First-principles data

| Crystal | System | Functional | Remark | Result |
|---|---|---|---|---|
| SiHCH3(ads) → CH3(ads) + SiH(ads) on δ-Ni2Si(100) with Ni termination, axes b < a < c | - | rev-vdW-DF2 | not checked against measurements | reaction energy relative to isolated adsorbed species, without coadsorbate interactions 0.46 eV |
| OH-terminated α-cristobalite SiO2(101) with 4.9 OH nm⁻² as single silanols | reaction O-WF5* + H → O-WF4* + HF (ligand's removal by a hydrogen atom; following O-H* + WF6 → O-WF5* + HF; the grafted W is bonded to one O of the surface), simulation cell of area 1.63 nm² | rev-vdW-DF2//r²SCAN+rVV10 | not checked against measurements | reaction energy from separated reactants to separated products -0.90 eV; reaction energy from separated reactants to separated products at the most favorable site found -1.03 eV; reaction energy from isolated reactants to adsorbed products (before desorption) -0.98 eV; desorption energy of the gaseous byproduct 0.08 eV |
| hydroxylated α-Al2O3(0001) surface (15.3 bridging OH nm⁻²) | reaction O-AlMe2* + O3 → O-AlMe(OOOMe)* (oxidant's insertion; following O-H* + AlMe3 → O-AlMe2* + CH4; the grafted Al is bonded to one O and one OH of the surface), surface supercell of 1.37 nm² | RPBE//r²SCAN+rVV10 | not checked against measurements | reaction energy from separated reactants to product -2.57 eV; reaction energy relative to the separated reactants, product at the best site found -2.79 eV |
| BHOH(ads) → BH(ads) + OH(ads) on Ru(0001) | - | r²SCAN+rVV10//rev-vdW-DF2 | not checked against measurements; a bond is so stretched that an adsorbate may be little more than its pieces | reaction energy relative to isolated adsorbed species, without coadsorbate interactions 0.90 eV |
| splitting of cyclo[CH(SiH3)CHCHCHCH] into cyclo[CH(SiH2)CHCHCHCH] and atomic hydrogen on silicon-terminated tetragonal MoSi2(112) (all species adsorbed) | - | optB88-vdW//rev-vdW-DF2 | not checked against measurements; the surface itself rearranges | reaction energy relative to isolated adsorbed species, without coadsorbate interactions -0.67 eV |
| Al(CH3)2(ads) → Al(CH3)(ads) + CH3(ads) on mixed-terminated (Al/Ir) IrAl(110) | - | RPBE//rev-vdW-DF2 | this method puts whole depositions too far uphill | reaction energy relative to isolated adsorbed species, without coadsorbate interactions -0.46 eV |
| the reaction Ti(NH3)Br4* → TiBr4* + NH3* on N/Ti-terminated TiN(100) | - | optB88-vdW//rev-vdW-DF2 | this method puts whole depositions too far uphill | reaction energy relative to isolated adsorbed species, without coadsorbate interactions 0.05 eV |
| amorphous HfO2 with 6.7 OH per nm² | reaction MoCl5 → MoCl4* + Cl* at a full inhibitor layer of aniline (bound by aniline + OH* → C6H6N* + H2O; 4.2 per nm²), less one molecule per cell,, 1.19 nm² cell | HSE06-D3(BJ)//r²SCAN+rVV10 | not checked against measurements; in the adsorbed product the ligand only bridges to the surface; one patch of a glass that a learned potential made | reaction energy before product desorption, relative to the separated reactants -1.53 eV |
| pristine Ge(100) with tilted dimers in a p(2×2) arrangement | reaction SiH4 → SiH3* + H*, supercell area of 1.28 nm² | rev-vdW-DF2//r²SCAN+rVV10 | not checked against measurements | reaction energy before product desorption, relative to the separated reactants -1.17 eV |
| cyclo[CCH2CH2CH(O)CHCH2CH2CH]* + * → cyclo[CCH(O)CH2CH2CCHCH2CH2]* + H* over Rh(211) | - | rev-vdW-DF2 | not checked against measurements | reaction energy relative to isolated adsorbed species, without coadsorbate interactions -0.33 eV |
| CH3CH(ads) → CH3(ads) + CH(ads) on Mo(111) | - | rev-vdW-DF2 | not checked against measurements | reaction energy relative to isolated adsorbed species, without coadsorbate interactions -0.57 eV |
| CH3CH(CH3)OH* → CH3CH(CH2)OH* + H* on Co(0001) | - | r²SCAN+rVV10//rev-vdW-DF2 | not checked against measurements | reaction energy relative to isolated adsorbed species, without coadsorbate interactions 0.01 eV |